Computed values

We ran r2SCAN on IrScO<sub>4</sub>(001) surface [P2<sub>1</sub>/c] (3.5 Å film) and found that its average nearest-neighbor distance is 1.883 Å, its film thickness t from the outermost nuclear positions is 2.900 Å and its smallest interatomic separation is 1.810 Å. We ran r2SCAN on the (11-20) surface of Ag2GaAl4 [R-3m] (6.0 Å film) and found that its average nearest-neighbor distance is 2.661 Å, its film thickness t from the outermost nuclear positions is 4.386 Å and its smallest interatomic separation is 2.623 Å. We ran r2SCAN on ZnHg<sub>4</sub>Se<sub>2</sub>Te<sub>3</sub>(11-20) surface [R3m] (8.9 Å film) and found that its average nearest-neighbor distance is 2.642 Å, its film thickness t from the outermost nuclear positions is 7.723 Å and its smallest interatomic separation is 2.425 Å. When W<sub>2</sub>TaZrC<sub>4</sub>(001) surface [P2<sub>1</sub>/m] (9.0 Å film) is calculated with r2SCAN, the average nearest-neighbor distance is 2.127 Å, the film thickness t from the outermost nuclear positions is 6.810 Å and the smallest interatomic separation is 1.998 Å. When CoRh<sub>8</sub>(001) surface [I4/mmm] (5.6 Å film) is calculated with PBEsol (remark: not the ground state), the average nearest-neighbor distance is 2.571 Å, the film thickness t from the outermost nuclear positions is 3.649 Å and the smallest interatomic separation is 2.521 Å. We ran PBEsol on a (101) film of Mn3N2 (about 11 Å thick, with Fe for the outermost Mn) (remark: doubtful) and found that its average nearest-neighbor distance is 1.854 Å, its thickness t measured between outermost atomic centres is 9.139 Å and its distance from a substituted site to the nearest host atom in the film is 1.749 Å. We ran PBEsol on the (11-20) surface of KRhTe2 [R3m] (10.2 Å film) and found that its average nearest-neighbor distance is 2.793 Å, its film thickness t from the outermost nuclear positions is 9.088 Å and its smallest interatomic separation is 2.523 Å. We ran PBEsol on a (100) film of YNi2Sb2 (about 9 Å thick (on the ordered crystal's own axes), with Cu for the outermost Ni) and found that its average nearest-neighbor distance is 2.574 Å, its thickness t measured between outermost atomic centres is 7.381 Å and its distance from a substituted site to the nearest host atom in the film is 2.575 Å. When the (001) surface of K2TlCl3 [Immm] (13.3 Å film) is calculated with HSE06, the average nearest-neighbor distance is 3.102 Å, the film thickness t from the outermost nuclear positions is 11.34 Å and the smallest interatomic separation is 3.044 Å. We ran r2SCAN on AlPd<sub>2</sub>Sr<sub>2</sub>(100) surface [Fdd2] (10.2 Å film) and found that its average nearest-neighbor distance is 2.733 Å, its film thickness t from the outermost nuclear positions is 9.783 Å and its smallest interatomic separation is 2.452 Å. We ran r2SCAN on AgCaF<sub>4</sub>(110) surface [I4<sub>1</sub>/a] (8.1 Å film) and found that its average nearest-neighbor distance is 2.100 Å, its film thickness t from the outermost nuclear positions is 8.257 Å and its smallest interatomic separation is 1.995 Å. When the (110) surface of Ta4Nb2C5 [C2/m] (9.0 Å film) is calculated with r2SCAN, the average nearest-neighbor distance is 2.091 Å, the film thickness t from the outermost nuclear positions is 7.915 Å and the smallest interatomic separation is 2.012 Å.